Simulation summary

At the HSE06 ΔSCF on r²SCAN+rVV10 geometries level, a C atom (in a molecule with no bond to the surface; bonded to 2 H, N and C; one of 4 alike) of intact adsorbed Hf(NEtMe)4 on β-Si₃N₄(0001) termination carrying 6.0 NH₂ + 6.0 NH per nm² (surface concentration Γ = 0.67 nm⁻²) (remark: its lab check passed, but had no case like this) shows a C 1s core ionization energy (relative to the vacuum level of the surface with no adsorbate, calibrated using one experimental peak) of 290.33 eV.

At the PBEsol ΔSCF on r²SCAN+rVV10 geometries level, a C atom (in C6H14NSi; bonded to 3 H and C; one of 4 alike) of reacted SiH3(NiPr2) (split into C6H14NSi (on Pt) and 3 × H (on Pt)) on pristine Pt(111) (surface concentration Γ = 0.94 nm⁻²) (remark: its lab check passed, but had no case like this; other products may be lower) shows a C 1s core-level binding energy (CLBE, Fermi-level reference, aligned to one measured peak) of 284.27 eV.